## Sr3STe2 in I4/mmm, tetragonal
PBEsol+D3 results
remark: doubtful
CBM effective mass: 0.38 m₀

## CuPd3 in I4/mmm, tetragonal
PET-OMat-S (machine-learned potential) results
cell volume per atom: 15 Å3/atom

## MgLu3O in Pmmm, orthorhombic
r2SCAN results
density of states within about 0.2 eV of the Fermi energy: 0.644 states/eV per atom
Drude plasma energy ħω_p averaged over directions: 3.596 eV
mean ρ_0 × λ over crystal directions: 16.84 10⁻¹⁶ Ω m²

## AuF3 in P6_322, hexagonal
MACE-MPA-0 (machine-learned potential) results
wavenumber of the lowest-lying optical phonon at the Brillouin zone centre (negative if imaginary): -135.4 1/cm

## InB3N4 in Cm, monoclinic, -1% biaxial strain parallel to (001)
evGW@r2SCAN results
theoretical E_g^dir: 1.715 eV

## V2SiGe in P2_1, monoclinic
PBEsol results
density of states within about 0.4 eV of the Fermi energy: 0.619 states/eV per atom
G_VRH: 89.84 GPa
Young's modulus (Voigt–Reuss–Hill average): 231.3 GPa
largest normal-mode wavenumber at the simulation cell's Brillouin-zone center: 450.8 1/cm
ΔH_mix relative to VGe (P213) and VSi (P213): 9.507 meV/atom
Poisson's ratio (Voigt–Reuss–Hill average): 0.287

## NbRu3 in Pm-3m, on the lattice of NbNi3
HSE06 results
wavenumber of the lowest-lying optical phonon at the Brillouin zone centre (negative if imaginary): 210.6 1/cm

## CsMg4SbBi2 in P4/mmm, tetragonal
r2SCAN results
cell volume per atom: 33 Å3/atom

## CaAg2SnSe4 in I-4, tetragonal
PBEsol results
bulk modulus K: 47 GPa

## TiPd4 in I4/m, tetragonal
r2SCAN+SOC results
density of states within about 0.4 eV of the Fermi energy: 0.826 states/eV per atom

## LaPt2Al2 in I4/mmm, tetragonal
MACE-MPA-0 (machine-learned potential) results
wavenumber of the lowest-lying optical phonon at the Brillouin zone centre (negative if imaginary): 67.51 1/cm

## SnGe in F-43m, -0.75% biaxial strain in the (110) plane
LDA results
density of states within about 0.2 eV of the Fermi energy: 0.039 states/eV per atom
elastic strain energy: 1.156 meV/atom
average in-plane stress (tensile positive): -0.878 GPa

## InGaNAs in R3m, rhombohedral
MACE-MPA-0 (machine-learned potential) results
G_VRH: 23.53 GPa
Young's modulus (Voigt–Reuss–Hill average): 63.82 GPa
elastic stiffness coefficient c11: 100.8 GPa
elastic stiffness coefficient c12: 56.86 GPa
elastic stiffness coefficient c13: 54.18 GPa
elastic stiffness coefficient c33: 138.1 GPa

## BeHgZn2S4 in R3m, rhombohedral, [1-100] axis strained uniaxially by -0.75%
PBEsol results
wavenumber of the lowest-lying optical phonon at the Brillouin zone centre (negative if imaginary): 28.78 1/cm

## LaAuS2 in C2/m, monoclinic
r2SCAN+D4 results
remark: doubtful: it includes the strain energy of another functional's geometry
formation energy from the elements: -1.6 eV per atom

## Cu3Au-type NbIr3
rVV10 results
density of states within about 0.2 eV of the Fermi energy: 0.414 states/eV per atom
average v_F: 5.818 10⁵ m/s

## BaYIn2 in P4/mmm
OFR2 results
remark: doubtful: it includes the strain energy of another functional's geometry
formation energy from the elements: -0.5 eV per atom

## Zn2GeSiN4 in I-4, tetragonal, -1% biaxial strain parallel to (001)
r2SCAN results
strain along the (001) plane normal: 1.132 %

## Cd5SSe4 in R3m
HSE06 results
theoretical band-gap energy: 1.5 eV

## moganite (SiO2)
HSE06+BSE results
exciton binding energy (lowest direct state): 1.106 eV
refractive index n at 589 nm with electron-hole interaction: 1.603
observed: SiO2 (quartz, P3121): refractive index 1.544 (at 589 nm, birefringent); SiO2 (α-quartz, P3121): exciton binding energy 0.6 eV (single crystal, approximate, absorption edge minus first exciton peak)

## CuAuZnPbSe4 in I-4, tetragonal, lattice fixed to that of CuAuZnGeSe4
PET-MAD-S 1.6 (machine-learned potential) results
remark: without LO-TO splitting
ω_max(Γ): 247 1/cm

## CuAgB2S2Se2 in C2, monoclinic
r2SCAN+D4 results
formation energy from the elements: -0.3 eV per atom

## K2NaIrH6 in Fm-3m, cubic, under biaxial strain of +1.6% in the (110) plane, other dimensions fixed
PBEsol results
static dielectric constant: 10

## GaBP2 in P-4m2, tetragonal
PBEsol results
cell volume per atom: 15 Å3/atom